- filled Re3B-type V3PN: r2SCAN + Boltzmann transport (remark: this method missed its lab check; the mean free path is too short for Boltzmann transport to be reliable) phonon-limited resistivity at 673 K (along a) 152 μΩ cm, phonon-limited resistivity at 673 K (along b) 240 μΩ cm, phonon-limited resistivity at 673 K (along c) 121 μΩ cm, phonon-limited resistivity at 673 K (averaged over directions) 158 μΩ cm
- *AlF → *Al + *F on the mixed Al/Ni-terminated NiAl(110) surface: rev-vdW-DF2 (remark: this method missed its lab check) activation barrier from the adsorbed reactant 1.30 eV, energy of the transition state relative to the gas-phase reactant -0.86 eV
- w-aluminum nitride, Be_Al, charge state -1, free-carrier scattering neglected, defect concentration 1 × 10²⁰ cm⁻³, directionally averaged: r2SCAN + T-matrix and Boltzmann transport (remark: this method missed its lab check on dopants that give free carriers; the defect's scattering is probably a little low) lattice thermal conductivity at 200 K 475 W/(m K), lattice thermal conductivity at 400 K 182 W/(m K), lattice thermal conductivity at 600 K 114 W/(m K)
- fluorite PtAl2(110) roughened by a half-monolayer strip of its own atoms between two straight steps, step separation ~11.8 Å, 99 Å² surface supercell: PBEsol + spin-orbit coupling + Boltzmann transport (remark: the same calculation in r2SCAN missed its lab check on pure metals) diffuseness 1 - p of electron scattering (share of drift momentum lost, 0 if specular) 0.570, added resistivity times thickness per surface of a thick film (averaged over current directions) 8.80 μΩ cm nm, added resistivity times thickness per surface of a thick film (current along [1-10], parallel to the steps) 6.20 μΩ cm nm, added resistivity times thickness per surface of a thick film (current along [001], across the steps) 11.41 μΩ cm nm
- gas-phase reaction La(OH)3 → La(OH)2 + OH: ωB97M-V//PBE0-D3(BJ) (remark: not checked against measurements) bond dissociation enthalpy at 298 K 513.5 kJ/mol, Gibbs energy of reaction at 298 K and 1 bar 472 kJ/mol, Gibbs energy of reaction at 500 K and 1 bar 442 kJ/mol, Gibbs energy of reaction at 700 K and 1 bar 414 kJ/mol
- surface reaction MoO(ads) → Mo(ads) + O(ads) on Si-terminated Mo5Si3(110): RPBE//rev-vdW-DF2 (remark: this method puts whole depositions too far uphill) reaction energy (each species adsorbed separately) 0.49 eV
- dimerized Ge(100)-(2×1) surface saturated with one H atom per dimer atom, reaction Ge-H* + SiMe3(NMe2) → Ge-SiMe3* + HNMe2 (SiMe3(NMe2) = (dimethylamino)trimethylsilane), 10 Pa gas pressure, 1.28 nm² cell: transition-state theory on r2SCAN+rVV10 (remark: this method missed its lab check on sticking probabilities) Arrhenius activation energy of the reaction from the adsorbed state (250 °C) 0.99 eV, log10 of the prefactor of the reaction from the adsorbed state in s⁻¹ (250 °C) 11.0, log10 of the rate constant of the reaction from the adsorbed state in s⁻¹ (250 °C) 1.4, log10 of the reverse rate constant in s⁻¹ (250 °C) 2.2, log10 of the reaction probability per collision (250 °C) -11.9
- ordinary Zn-O bond in the near-interface region of a-SiO2 on a-InGaZnO4, model 2, 0.1 Å into the amorphous SiO2 from interface 1, total charge 0, reaction: Zn-O + H2O → Zn-OH + H-O: HISS (remark: one path at one site in one model; not checked against measurements) forward barrier 0.09 eV, reverse barrier 0.71 eV, reaction energy (final less initial state) -0.62 eV
- unsupported 5-cation-layer Hf0.5Zr0.5O2 (001) slab cleaved from the tetragonal P42/nmc phase, 3.6 x 3.6 x 5.2 Å reference cell for hkl, interleaved Hf and Zr planes, uncovered surfaces: r2SCAN+rVV10 (remark: not checked against measurements) effective coordination number in cation layer 1 (counted from the surface, mean of both faces) 4.7, effective coordination number in cation layer 2 (counted from the surface, mean of both faces) 5.7, effective coordination number in cation layer 3 (counted from the surface, mean of both faces) 6.0
- Al(acac) adsorbed on Al-terminated RuAl(100), acac: acetylacetonate: rev-vdW-DF2 net Bader charge on the adsorbate -1.73 e, work function change on adsorption (one adsorbate per 1.07 nm²) 0.29 eV, highest harmonic wavenumber of the adsorbate 3048 cm-1
- amorphous indium-zinc oxide (1:5 In:Zn), Zn atom (with a share of the trapped electrons; neighbours O at 1.94, 1.94 and 2.03 Å; nearest metal In at 2.68 Å; 1.68 Å from the defect) at an O vacancy (charge 0; the missing O was bonded to 1 In and 4 Zn; nearest metals Zn at 1.7 Å, Zn at 1.7 Å, In at 2.3 Å, Zn at 2.3 Å and Zn at 2.4 Å): DFT-r2SCAN (remark: not checked against measurements; a learned potential made the glass; it may ionize in a larger cell; with the core hole its sign may differ) initial-state Zn 1s binding-energy shift (relative to its element's mean in the defect-free film) 0.79 eV, initial-state Zn 1s binding-energy shift (relative to the same atom without the defect) 0.54 eV
- dissociation of adsorbed SiCl2OC(CH3)(CHC(CH3)(O)) into adsorbed SiClOC(CH3)(CHC(CH3)(O)) and an adsorbed Cl atom on the Ni/Si-terminated (111) surface of NiSi: optB88-vdW//rev-vdW-DF2 (remark: the same calculation in rev-vdW-DF2 missed its lab check; the surface itself rearranges) activation barrier from the adsorbed reactant 0.68 eV